DFT results

amorphous InGaZnO4 of low density (5.53 g/cm³), In atom (bonded to 5 O; 3.98 Å from the defect) at an O vacancy (charge 0; the missing O was bonded to 1 In, 1 Ga and 1 Zn; nearest metals Zn at 1.4 Å, Ga at 1.7 Å, In at 1.9 Å, Zn at 2.8 Å and Zn at 3.4 Å)
functional: r2SCAN
remark: not checked against measurements; a learned potential made the glass; with the core hole its sign may differ
initial-state In 1s binding-energy shift (relative to its element's mean in the defect-free film): 0.16 eV
initial-state In 1s binding-energy shift (relative to the same atom without the defect): -0.01 eV

amorphous phase of In-Ga-Zn-O with 2:1:2 cation stoichiometry, In atom (bonded to 6 O; 3.78 Å from the defect) at interstitial H (charge -1; as H on metal; nearest metals Zn at 1.6 Å, In at 2.0 Å, Zn at 2.8 Å, Zn at 3.5 Å and Zn at 3.6 Å)
functional: r2SCAN
remark: not checked against measurements; a learned potential made the glass; usually not the lowest form at this charge; without the cell's charged background, about 0.2 eV higher per unit of positive charge; with the core hole its sign may differ
initial-state In 1s binding-energy shift (relative to its element's mean in the defect-free film): 0.10 eV
initial-state In 1s binding-energy shift (relative to the same atom without the defect): 0.03 eV

amorphous In-Ga-O with In:Ga = 3:1, In atom (bonded to 6 O; 3.10 Å from the defect) at an O vacancy holding one H (charge +1; as H on metal; the missing O was bonded to 1 In and 2 Ga; nearest metals Ga at 1.8 Å, Ga at 2.2 Å, In at 2.3 Å, In at 3.2 Å and Ga at 3.2 Å)
functional: r2SCAN
remark: not checked against measurements; a learned potential made the glass; without the cell's charged background, about 0.2 eV higher per unit of positive charge; with the core hole its sign may differ
initial-state In 1s binding-energy shift (relative to its element's mean in the defect-free film): 0.32 eV
initial-state In 1s binding-energy shift (relative to the same atom without the defect): 0.07 eV

amorphous phase of In-Ga-Zn-O with 3:1:1 cation stoichiometry, In atom (bonded to 5 O; 3.88 Å from the defect) at an O vacancy (charge +2; the missing O was bonded to 2 In, 1 Ga and 1 Zn; nearest metals Zn at 2.1 Å, In at 2.5 Å, In at 2.5 Å, Ga at 2.7 Å and In at 3.5 Å)
functional: r2SCAN
remark: not checked against measurements; a learned potential made the glass; includes a lasting rearrangement of the glass; without the cell's charged background, about 0.2 eV higher per unit of positive charge; with the core hole its sign may differ
initial-state In 1s binding-energy shift (relative to its element's mean in the defect-free film): 0.11 eV
initial-state In 1s binding-energy shift (relative to the same atom without the defect): 0.11 eV

amorphous In$_2$O$_3$, In atom (bonded to 5 O; 2.59 Å from the defect) at an O vacancy holding two H (charge +2; as one H on metal and a hydroxyl; the missing O was bonded to 4 In; nearest metals In at 1.9 Å, In at 2.2 Å, In at 2.3 Å, In at 2.5 Å and In at 3.7 Å)
functional: r2SCAN
remark: not checked against measurements; a learned potential made the glass; without the cell's charged background, about 0.2 eV higher per unit of positive charge; with the core hole its sign may differ
initial-state In 1s binding-energy shift (relative to its element's mean in the defect-free film): 0.46 eV
initial-state In 1s binding-energy shift (relative to the same atom without the defect): 0.22 eV

amorphous In-Ga-Zn oxide (In:Ga:Zn = 2:2:1), In atom (bonded to 5 O; 2.77 Å from the defect) at interstitial H (charge -1; as a hydroxyl; nearest metals In at 2.6 Å, In at 2.8 Å, In at 2.9 Å, Ga at 3.0 Å and In at 3.1 Å)
functional: r2SCAN
remark: not checked against measurements; a learned potential made the glass; the structure isn't a minimum in HSE06; metals trap two of the electrons, and in HSE06 such forms are almost never as stable as charge +1; includes a lasting rearrangement of the glass; without the cell's charged background, about 0.2 eV higher per unit of positive charge; with the core hole its sign may differ
initial-state In 1s binding-energy shift (relative to its element's mean in the defect-free film): 0.02 eV
initial-state In 1s binding-energy shift (relative to the same atom without the defect): 0.43 eV

amorphous In-Ga-Zn oxide (In:Ga:Zn = 1:2:1), In atom (bonded to 6 O; 3.18 Å from the defect) at an O vacancy holding one H (charge -1; as H on metal; the missing O was bonded to 1 In, 2 Ga and 1 Zn; nearest metals Ga at 1.8 Å, In at 2.0 Å, In at 2.2 Å, Zn at 2.5 Å and In at 3.2 Å)
functional: r2SCAN
remark: not checked against measurements; a learned potential made the glass; the structure isn't a minimum in HSE06; metals trap two of the electrons, and in HSE06 such forms are almost never as stable as charge +1; without the cell's charged background, about 0.2 eV higher per unit of positive charge; with the core hole its sign may differ
initial-state In 1s binding-energy shift (relative to its element's mean in the defect-free film): 0.07 eV
initial-state In 1s binding-energy shift (relative to the same atom without the defect): 0.13 eV

amorphous In-Ga-Zn oxide (In:Ga:Zn = 4:2:3), In atom (bonded to 5 O; 3.60 Å from the defect) at interstitial H (charge +1; as a hydroxyl; nearest metals Zn at 2.4 Å, Zn at 2.5 Å, Zn at 2.6 Å, In at 2.8 Å and In at 3.6 Å)
functional: r2SCAN
remark: not checked against measurements; a learned potential made the glass; includes a lasting rearrangement of the glass; without the cell's charged background, about 0.2 eV higher per unit of positive charge; with the core hole its sign may differ
initial-state In 1s binding-energy shift (relative to its element's mean in the defect-free film): -0.31 eV
initial-state In 1s binding-energy shift (relative to the same atom without the defect): 0.15 eV

amorphous In-Ga-O with In:Ga = 1:1, In atom (with a share of the trapped electrons; neighbours O at 2.15, 2.24, 2.24, 2.30 and 2.44 Å; nearest metal Ga at 2.68 Å; 2.86 Å from the defect) at interstitial H (charge -1; as a hydroxyl; nearest metals Ga at 2.4 Å, Ga at 2.5 Å, Ga at 2.5 Å, Ga at 2.8 Å and In at 2.9 Å)
functional: r2SCAN
remark: not checked against measurements; a learned potential made the glass; it may ionize in a larger cell; metals trap two of the electrons, and in HSE06 such forms are almost never as stable as charge +1; includes a lasting rearrangement of the glass; without the cell's charged background, about 0.2 eV higher per unit of positive charge; with the core hole its sign may differ
initial-state In 1s binding-energy shift (relative to its element's mean in the defect-free film): -0.07 eV
initial-state In 1s binding-energy shift (relative to the same atom without the defect): 0.02 eV

amorphous phase of In-Ga-Zn-O with 10:1:1 cation stoichiometry, In atom (bonded to 5 O; 3.70 Å from the defect) at interstitial H (charge -1; as a hydroxyl; nearest metals Ga at 2.4 Å, In at 2.8 Å, In at 3.0 Å, In at 3.1 Å and In at 3.1 Å)
functional: r2SCAN
remark: not checked against measurements; a learned potential made the glass; metals trap two of the electrons, and in HSE06 such forms are almost never as stable as charge +1; includes a lasting rearrangement of the glass; without the cell's charged background, about 0.2 eV higher per unit of positive charge; with the core hole its sign may differ
initial-state In 1s binding-energy shift (relative to its element's mean in the defect-free film): -0.22 eV
initial-state In 1s binding-energy shift (relative to the same atom without the defect): -0.08 eV

amorphous In-Zn-O with In:Zn = 2:1, In atom (bonded to 6 O; 2.92 Å from the defect) at interstitial H (charge -1; as a hydroxyl; nearest metals Zn at 2.3 Å, Zn at 2.5 Å, In at 2.7 Å, In at 2.9 Å and In at 2.9 Å)
functional: r2SCAN
remark: not checked against measurements; a learned potential made the glass; it may ionize in a larger cell; metals trap two of the electrons, and in HSE06 such forms are almost never as stable as charge +1; includes a lasting rearrangement of the glass; without the cell's charged background, about 0.2 eV higher per unit of positive charge; with the core hole its sign may differ
initial-state In 1s binding-energy shift (relative to its element's mean in the defect-free film): 0.09 eV
initial-state In 1s binding-energy shift (relative to the same atom without the defect): 0.17 eV

amorphous phase of In-Ga-Zn-O with 3:1:2 cation stoichiometry, In atom (bonded to 6 O; 3.82 Å from the defect) at interstitial H (charge -1; as H on metal; nearest metals Ga at 1.8 Å, In at 1.8 Å, Zn at 2.9 Å, In at 3.0 Å and In at 3.3 Å)
functional: r2SCAN
remark: not checked against measurements; a learned potential made the glass; usually not the lowest form at this charge; without the cell's charged background, about 0.2 eV higher per unit of positive charge; with the core hole its sign may differ
initial-state In 1s binding-energy shift (relative to its element's mean in the defect-free film): -0.32 eV
initial-state In 1s binding-energy shift (relative to the same atom without the defect): -0.10 eV

amorphous phase of In-Ga-Zn-O with 4:1:1 cation stoichiometry, In atom (bonded to 6 O; 3.94 Å from the defect) at an O vacancy (charge 0; the missing O was bonded to 3 In and 1 Zn; nearest metals Zn at 1.9 Å, In at 2.0 Å, In at 2.1 Å, In at 2.3 Å and In at 3.7 Å)
functional: r2SCAN
remark: not checked against measurements; a learned potential made the glass; it may ionize in a larger cell; with the core hole its sign may differ
initial-state In 1s binding-energy shift (relative to its element's mean in the defect-free film): 0.29 eV
initial-state In 1s binding-energy shift (relative to the same atom without the defect): 0.14 eV

amorphous phase of In-Ga-Zn-O with 2:1:1 cation stoichiometry, In atom (bonded to 5 O; to 6 O without the defect; 2.47 Å from the defect) at an O vacancy (charge +2; the missing O was bonded to 2 In and 2 Zn; nearest metals Zn at 2.2 Å, Zn at 2.4 Å, In at 2.5 Å, In at 2.7 Å and Ga at 2.9 Å)
functional: r2SCAN
remark: not checked against measurements; a learned potential made the glass; includes a lasting rearrangement of the glass; without the cell's charged background, about 0.2 eV higher per unit of positive charge; with the core hole its sign may differ
initial-state In 1s binding-energy shift (relative to its element's mean in the defect-free film): -0.10 eV
initial-state In 1s binding-energy shift (relative to the same atom without the defect): 0.49 eV

amorphous phase of In-Ga-Zn-O with 2:1:3 cation stoichiometry, In atom (with a share of the trapped electrons; neighbours O at 2.12, 2.12, 2.17 and 2.21 Å; nearest metal Ga at 2.83 Å; 1.94 Å from the defect) at an O vacancy (charge 0; the missing O was bonded to 1 In, 2 Ga and 1 Zn; nearest metals Ga at 1.5 Å, In at 1.9 Å, Zn at 2.0 Å, Ga at 2.4 Å and In at 3.2 Å)
functional: r2SCAN
remark: not checked against measurements; a learned potential made the glass; with the core hole its sign may differ
initial-state In 1s binding-energy shift (relative to its element's mean in the defect-free film): 0.11 eV
initial-state In 1s binding-energy shift (relative to the same atom without the defect): 0.18 eV

amorphous In-Zn-O with In:Zn = 1:1, In atom (bonded to 6 O; 3.62 Å from the defect) at interstitial H (charge -1; as H on metal; nearest metals Zn at 1.7 Å, In at 1.9 Å, Zn at 2.5 Å, Zn at 3.2 Å and In at 3.3 Å)
functional: r2SCAN
remark: not checked against measurements; a learned potential made the glass; usually not the lowest form at this charge; without the cell's charged background, about 0.2 eV higher per unit of positive charge; with the core hole its sign may differ
initial-state In 1s binding-energy shift (relative to its element's mean in the defect-free film): -0.28 eV
initial-state In 1s binding-energy shift (relative to the same atom without the defect): 0.05 eV